First-principles data

| Formula | Space group | Method | Result |
|---|---|---|---|
| tetragonal Ni5SnSi | P4/mmm, tetragonal | HSE06 | computed band gap E_g 0.00 eV |
| orthorhombic Ba2CaMnN4 | Pbca, orthorhombic | r²SCAN | PDOS(E_F) of barium 5d orbitals per eV per atom of Ba 0.12; PDOS(E_F) of calcium 3d orbitals per eV per atom of Ca 0.065; PDOS(E_F) of manganese 3d orbitals per eV per atom of Mn 0.98; PDOS(E_F) of nitrogen 2p orbitals per eV per atom of N 0.26 |
| Heusler Rh2MnSn | - | r²SCAN | absolute value of the spin moment μ_S at the Rh site (SOC included) 0.51 μ_B; absolute value of the spin moment μ_S at the Mn site (SOC included) 4.01 μ_B; net spin magnetic moment including spin–orbit interaction 5.02 μB per formula unit |
| trigonal Bi8Se7 | P-3m1, trigonal | r²SCAN+rVV10 | PDOS(E_F) of bismuth 6s orbitals per eV per atom of Bi 0.001; PDOS(E_F) of bismuth 6p orbitals per eV per atom of Bi 0.093; PDOS(E_F) of selenium 4p orbitals per eV per atom of Se 0.008 |
| LaCuF6 | R-3m | r²SCAN | net spin moment 0.00 μB/atom |
| tetragonal Sr2Pt3AlGe4 | P-4m2, tetragonal | r²SCAN | PDOS(E_F) of strontium 4d orbitals per eV per atom of Sr 0.31; PDOS(E_F) of platinum 5d orbitals per eV per atom of Pt 0.27; PDOS(E_F) of aluminum 3p orbitals per eV per atom of Al 0.14; PDOS(E_F) of germanium 4s orbitals per eV per atom of Ge 0.055; PDOS(E_F) of germanium 4p orbitals per eV per atom of Ge 0.38 |
| orthorhombic RhSb2 (rhodium diantimonide) | Pnnm, orthorhombic | r²SCAN | N(E_F) with SOC 0.23 per eV per atom |
| rhombohedral TlNi(CO3)2 | R-3, rhombohedral | r²SCAN+U | absolute value of the spin moment μ_S at the Tl site (SOC included) 0.21 μ_B; absolute value of the spin moment μ_S at the Ni site (SOC included) 1.72 μ_B |
| tetragonal Au6ZnIn | P4/mmm, tetragonal | r²SCAN | CIE 1976 lightness 84; colour parameter a* 3; CIELAB b* 8; chroma in the CIE L*a*b* colour space 8 |
| cubic MgAu2Al | Fm-3m, cubic | r²SCAN | N(E_F) with SOC 0.25 per eV per atom |
| monoclinic Ca8Pd2Sb | C2/m, monoclinic | r²SCAN | Pd-site V_zz -3.56 ×10²¹ V/m²; asymmetry parameter η of the Pd EFG tensor 0.25; magnitude of e²qQ/h at the Pd site 56.7 MHz; max. NQR freq. (Pd) 16.8 MHz; Sb-site V_zz 14.3 ×10²¹ V/m²; asymmetry parameter η of the Sb EFG tensor 0.52 |
| triclinic ScPd7Au4 | P-1, triclinic | r²SCAN | PDOS(E_F) of scandium 3d orbitals per eV per atom of Sc 0.16; PDOS(E_F) of palladium 4d orbitals per eV per atom of Pd 0.30; PDOS(E_F) of gold 5d orbitals per eV per atom of Au 0.084 |